DFT results

Formula  Symmetry  Method  Result
CsYS$_4$  #125  r2SCAN+rVV10  electron density of states mass 2.3 m_e; effective density of conduction states at 300 K 8.9e+19 per cm³; distance to the next conduction band 0.34 eV; hole mass 0.51 m_e; hole density of states mass 1.3 m_e; effective density of valence states at 300 K 3.5e+19 per cm³
Li2NpSe3  Cmmm  r2SCAN  electron density of states mass 9.2 m_e; effective density of conduction states at 300 K 7e+20 per cm³; distance to the next conduction band of its spin 0.01 eV; hole mass 1.6 m_e; hole density of states mass 2.1 m_e; effective density of valence states at 300 K 7.5e+19 per cm³
mullite-type SmMn$_2$O$_5$  -  r2SCAN+U  electron density of states mass 5.1 m_e; effective density of conduction states at 300 K 2.9e+20 per cm³; distance to the next conduction band of its spin 0.00 eV; hole mass 6.7 m_e; hole density of states mass 6.9 m_e; effective density of valence states at 300 K 4.6e+20 per cm³
AlP$_3$O$_9$  #9  r2SCAN  electron density of states mass 0.53 m_e; effective density of conduction states at 300 K 9.6e+18 per cm³; distance to the next conduction band 1.98 eV; hole mass 4.5 m_e; hole density of states mass 7.3 m_e; effective density of valence states at 300 K 5e+20 per cm³
Cs4CdF6  R-3c  r2SCAN  electron density of states mass 0.48 m_e; effective density of conduction states at 300 K 8.2e+18 per cm³; distance to the next conduction band 1.04 eV; hole density of states mass 40 m_e; effective density of valence states at 300 K 6.3e+21 per cm³; distance to the next valence band 0.00 eV
y-Y$_2$Si$_2$O$_7$  -  r2SCAN  electron density of states mass 0.67 m_e; effective density of conduction states at 300 K 1.4e+19 per cm³; distance to the next conduction band 0.75 eV; hole mass 3.3 m_e; hole density of states mass 3.0 m_e; effective density of valence states at 300 K 1.3e+20 per cm³
UHBr$_2$  #160  r2SCAN+rVV10  electron density of states mass 2.4 m_e; effective density of conduction states at 300 K 9.5e+19 per cm³; distance to the next conduction band of its spin 0.01 eV; hole mass 13 m_e; hole density of states mass 20 m_e; effective density of valence states at 300 K 2.2e+21 per cm³
C13H18N2O2S  P-1  r2SCAN+rVV10  electron density of states mass 3.7 m_e; effective density of conduction states at 300 K 1.8e+20 per cm³; distance to the next conduction band 0.03 eV; hole mass 8.4 m_e; hole density of states mass 9.1 m_e; effective density of valence states at 300 K 6.9e+20 per cm³
C4H5O2N3  P21  r2SCAN+rVV10  electron density of states mass 3.3 m_e; effective density of conduction states at 300 K 1.5e+20 per cm³; distance to the next conduction band 0.46 eV; hole mass 4.0 m_e; hole density of states mass 5.0 m_e; effective density of valence states at 300 K 2.8e+20 per cm³
AgMn$_2$PaO$_6$  #146  r2SCAN+U  electron density of states mass 4.1 m_e; effective density of conduction states at 300 K 2.1e+20 per cm³; distance to the next conduction band of its spin 0.55 eV; distance to the conduction bottom of the other spin 1.17 eV; hole mass 0.87 m_e; hole density of states mass 1.7 m_e
CsCuF$_3$  #140  r2SCAN  electron density of states mass 5.0 m_e; effective density of conduction states at 300 K 2.8e+20 per cm³; distance to the next conduction band of its spin 0.03 eV; hole mass 5.0 m_e; hole density of states mass 5.4 m_e; effective density of valence states at 300 K 3.1e+20 per cm³
Ca2PdSnO6  P21/c  r2SCAN  electron density of states mass 4.1 m_e; effective density of conduction states at 300 K 2.1e+20 per cm³; distance to the next conduction band 0.00 eV; hole mass 2.3 m_e; hole density of states mass 4.2 m_e; effective density of valence states at 300 K 2.2e+20 per cm³
NaLiZnP2O7  C2221  r2SCAN  electron density of states mass 0.51 m_e; effective density of conduction states at 300 K 9.1e+18 per cm³; distance to the next conduction band 2.60 eV; hole mass 5.8 m_e; hole density of states mass 7.1 m_e; effective density of valence states at 300 K 4.7e+20 per cm³
Magnéli phase Ti6O11  P-1  r2SCAN+U  electron density of states mass 4.6 m_e; effective density of conduction states at 300 K 2.5e+20 per cm³; distance to the next conduction band of its spin 0.00 eV; hole mass 3.6 m_e; hole density of states mass 6.0 m_e; effective density of valence states at 300 K 3.7e+20 per cm³
Ba$_3$Al$_2$MoO$_8$  #164  r2SCAN+U  electron density of states mass 6.3 m_e; effective density of conduction states at 300 K 3.9e+20 per cm³; distance to the next conduction band of its spin 1.05 eV; hole mass 5.3 m_e; hole density of states mass 8.3 m_e; effective density of valence states at 300 K 6e+20 per cm³
Cs3LiNp3S8  R-3m  r2SCAN+rVV10  electron density of states mass 13 m_e; effective density of conduction states at 300 K 1.2e+21 per cm³; distance to the next conduction band of its spin 0.00 eV; hole mass 8.9 m_e; hole density of states mass 6.0 m_e; effective density of valence states at 300 K 3.7e+20 per cm³